Computed values

crystal	symmetry	case	method	remark	result
monoclinic Co₄B₃	C2/c, monoclinic	-	PW91	-	electronic density of states near the Fermi level (within about 0.4 eV) 0.958 states/eV per atom
Ta4Nb4SiCN4	C222	-1.5% biaxial strain in the (001) plane	DFT-PBEsol	-	electronic density of states near the Fermi level (within about 0.4 eV) 0.408 states/eV per atom; energy difference ΔE with respect to the unstrained lattice 9.000 meV per atom; average of the two in-plane principal stresses (tension taken as positive) -7.695 GPa
trigonal ReMo₃S₅Se₃	P3m1, trigonal	(0001)-plane biaxial strain: +1.6%, cell clamped out of plane	DFT-PBE	doubtful	electronic density of states near the Fermi level (within about 0.4 eV) 0.240 states/eV per atom; spin polarization P close to the Fermi level 16.13 %
monoclinic TiHf₂N₃	C2/m, monoclinic	+1.2% [001] uniaxial strain	DFT-PBE	-	electronic density of states near the Fermi level (within about 0.4 eV) 0.368 states/eV per atom; energy difference ΔE with respect to the unstrained lattice 1.762 meV per atom; uniaxial stress σ (positive in tension) 4.266 GPa
hexagonal MnTaB₄	P6₃mc, hexagonal	non-spin-polarized	DFT (r2SCAN)	-	electronic density of states near the Fermi level (within about 0.4 eV) 0.494 states/eV per atom
orthorhombic Se	Pmma, orthorhombic	-	r2SCAN+D3(BJ)	-	electronic density of states near the Fermi level (within about 0.4 eV) 0.481 states/eV per atom
tetragonal ordered Ta₀.₂₅Nb₀.₇₅Co₂	P-4m2, tetragonal	(001)-plane biaxial strain: -3%, cell clamped out of plane	DFT (LDA)	-	electronic density of states near the Fermi level (within about 0.4 eV) 1.328 states/eV per atom; energy difference ΔE with respect to the unstrained lattice 46.99 meV per atom; average of the two in-plane principal stresses (tension taken as positive) -22.38 GPa
orthorhombic ordered W₀.₅Mo₀.₅O₂	Pnc2, orthorhombic	-	DFT (LDA)	-	electronic density of states near the Fermi level (within about 0.4 eV) 0.345 states/eV per atom
Sn2Si4C3Ge3	P3m1	-	rev-vdW-DF2	-	electronic density of states near the Fermi level (within about 0.4 eV) 0.180 states/eV per atom
trigonal PbSi₂	P3m1, trigonal	using the SnSi₂ cell parameters	DFT (LDA)	-	electronic density of states near the Fermi level (within about 0.4 eV) 0.128 states/eV per atom
monoclinic ordered Hf₀.₁₂₅Zr₀.₅Ti₀.₃₇₅Si	Pm, monoclinic	under biaxial strain of +1.5% in the (001) plane	DFT-PBE	-	electronic density of states near the Fermi level (within about 0.4 eV) 0.383 states/eV per atom; energy difference ΔE with respect to the unstrained lattice 6.651 meV per atom; average of the two in-plane principal stresses (tension taken as positive) 4.199 GPa
monoclinic Mo₂WN₃	C2/m, monoclinic	+2.4% [001] uniaxial strain	DFT (r2SCAN)	-	electronic density of states near the Fermi level (within about 0.4 eV) 0.458 states/eV per atom